According to HSE06 on r2SCAN+rVV10 geometries, an isolated slab with 4 metal-atom layers built from bulk ferroelectric Pca21 HfO2 in the (110) orientation (uncapped clean surfaces, c-axis polar) (remark: this method missed its lab check; the k-mesh can miss a band edge) has an average bulk-referenced IP of the two surfaces of 6.94 eV.
At the one-shot HSE06 on r2SCAN+rVV10 orbitals and geometries level, a free-standing (010) film of 6 cation layers cut from monoclinic (P21/c) ZrO2 (with 1 × (O replaced by 2 Cl) on each face per 27 Å² cell) (remark: not checked against measurements; the k-mesh can miss a band edge) shows an energy from the valence band maximum to the vacuum level (average of both surfaces) of 8.57 eV, an average electron affinity (EA) of the top and bottom surfaces of 4.03 eV and a calculated electronic band gap (counting any surface states) of 4.54 eV.
At the r2SCAN+rVV10 level, an unsupported 8-cation-layer Hf0.5Zr0.5O2 (100) slab cleaved from the tetragonal P42/nmc phase (indexed using lattice parameters 3.6, 3.6 and 5.2 Å, alternating planes of hafnium and zirconium, uptake of 2 H2O per 37 Å² cell on each face) (remark: not checked against measurements; sensitive to the arrangement of H; the k-mesh can miss a band edge) shows an energy from the valence band maximum to the vacuum level (average of both surfaces) of 5.51 eV, an average electron affinity (EA) of the top and bottom surfaces of 0.86 eV and a calculated electronic band gap (counting any surface states) of 4.65 eV.